Q: What does r2SCAN+rVV10 give for HfWO₄ (space group C2/m, no. 12)?
A: The enthalpy of formation is -2.86 eV/atom.

When NiSi (Pnma) is measured, the formation enthalpy is -89.6 kJ/mol, or -0.464 eV/atom (298 K).
Task: estimate the r2SCAN+rVV10 result for MnP-type nickel monosilicide (space group Pnma, no. 62).
Answer: enthalpy of formation -0.49 eV/atom

Task: estimate the HSEsol result for LaMgGa (space group P-62m).
Answer: enthalpy of formation -0.57 eV/atom

Task: estimate the r2SCAN+rVV10 result for Rb₂US₄ (space group I4/mmm, no. 139).
Answer: enthalpy of formation -1.48 eV/atom

Q: What does r2SCAN meta-GGA give for Re₃Fe₂Si₃ (space group P6₃/mcm, no. 193)?
A: The enthalpy of formation is -0.30 eV/atom.

Q: What does r2SCAN meta-GGA give for Ba₃SnN (space group P4/mmm, no. 123)?
A: The enthalpy of formation is -0.68 eV/atom.

Q: What does r2SCAN meta-GGA give for Cs₂₄Pr₇YSb₁₆O₄₈ (space group P-3m1, no. 164)?
A: The enthalpy of formation is -2.10 eV/atom.

Q: What does r2SCAN meta-GGA give for Mn₃As (space group Cmcm, no. 63)?
A: The enthalpy of formation is -0.12 eV/atom.

Q: What does r2SCAN meta-GGA give for Sc3Ni4Si4 (space group Immm)?
A: The enthalpy of formation is -0.86 eV/atom.

Q: What does r2SCAN+rVV10 give for Bi2MoO6 (space group Pca21)?
A: The enthalpy of formation is -1.80 eV/atom.

Task: estimate the r2SCAN meta-GGA result for Ba2MnZn2As2O2 (space group I4/mmm).
Answer: enthalpy of formation -1.55 eV/atom

Task: estimate the r2SCAN+rVV10 result for Rb13Ir26Sb26O (space group I4/m) (no spin).
Answer: enthalpy of formation -0.36 eV/atom

Q: What does HSE06 hybrid DFT give for Sr2ZnWO6 (space group P21/c)?
A: The enthalpy of formation is -2.50 eV/atom.

Task: estimate the r2SCAN meta-GGA result for PbNi2InO6 (space group R3).
Answer: enthalpy of formation -1.23 eV/atom

Q: What does r2SCAN meta-GGA give for Al₁₅TiW₈O₄₈ (space group P312, no. 149)?
A: The enthalpy of formation is -2.82 eV/atom.

Task: estimate the r2SCAN+rVV10 result for SiTeS (space group P21/c).
Answer: enthalpy of formation -0.39 eV/atom